First-principles data

When the gas-phase dissociative ionization e⁻ + IrMe(CO) → IrMe + CO⁺ + 2 e⁻ is calculated with ωB97M-V//ωB97X-D3(BJ) (remark: not checked against measurements; includes a large, rough spin-orbit shift), the thermochemical threshold energy at 0 K is 16.10 eV.